bilayer of MoSSe (S-Mo-Se from the bottom) on WSe2 sliding from AbA BaB to AbA CbC stacking, sites lettered from the bottom, anions in capitals, strained to a common lattice by r2SCAN+rVV10 (remark: not checked against measurements) -> interlayer binding energy (in AbA BaB stacking) 21.92 meV/Å², sliding barrier (out of AbA BaB stacking) 22.68 meV per unit cell, sliding barrier per area (out of AbA BaB stacking) 2.451 meV/Å², sliding barrier (out of AbA CbC stacking) 5.95 meV per unit cell, peak interlayer shear stress (out of AbA BaB stacking) 541 MPa
Ru_W substitutional defect in amorphous W64B20N16, mean over sites by r2SCAN meta-GGA (remark: not checked against measurements; a learned potential made the glass; sites were chosen for an easy hop of the host's atom) -> binding energy to a neighbouring W vacancy (positive if they attract) -0.11 eV, barrier to hop into a neighbouring W vacancy 0.80 eV, activation energy of the vacancy hop relative to W's own (barrier difference less binding) 0.02 eV
Si-doped wurtzite Al0.75Sc0.25N with Si on 6.25% of cation sites and charge-compensating vacancies on 2.08% of cation sites, stress-free, one quasi-random Al32Sc12Si3N48 cell, uniform polarization reversal through the layered hexagonal structure by GGA-PBEsol (remark: the same calculation in r2SCAN+rVV10 missed its lab check; real films switch at far lower fields) -> intrinsic coercive field from the path's steepest slope (forward) 15.0 MV/cm, intrinsic coercive field from the path's steepest slope (backward) 16.4 MV/cm
SiMe3Cl adsorbed on Co(0001), with a full layer of H in fcc hollows, coverage 1.19 per nm², intact by vdW-DF2 (remark: not checked against measurements) -> adsorption energy (negative if bound) -0.37 eV
Rh-rich anti-phase boundary on the (1 1 1) plane with translation vector 1/2[1 -1 1] in RhAl (CsCl structure) by r2SCAN meta-GGA -> excess volume per area (against the perfect crystal with as many atoms) 0.20 Å, shortest Al-Al distance 2.70 Å, shortest Al-Rh distance 2.46 Å, shortest Rh-Rh distance 2.76 Å
SiMe4 adsorbed on bare Ni(111), coverage 1.20 per nm², intact by r2SCAN+rVV10 (remark: this method missed its lab check) -> adsorption energy (negative if bound) -0.52 eV
the gas-phase abstraction Al(CH3CH(CH3)O)(CH3)2 + OH → Al(CH3CH(CH2)O)(CH3)2 + H2O by ωB97X-D3(BJ) -> C-H distance (reacting bond in the first reactant) 1.10 Å, C-H Mayer bond order (reacting bond in the first reactant) 0.97, Hirshfeld charge on the Al in the first reactant 0.61 e, Hirshfeld charge on the C at the reaction site in the first reactant -0.12 e
Al2O3 on the In-terminated InP(001) surface, In atom (bonded to 2 O at 2.07 to 2.10 Å and 2 P at 2.52 to 2.54 Å; 0.7 Å into the InP from the interface) in a stack by PBEsol ΔSCF on HSE06 geometries (remark: atoms' shifts narrowly missed their lab check; one small model of the interface) -> core-level In 3d binding-energy shift (relative to the mean line inside the InP) 0.04 eV, initial-state part of the In 3d shift (relative to the mean line inside the InP) -0.33 eV, final-state (screening) part of the In 3d shift (relative to the mean line inside the InP) 0.37 eV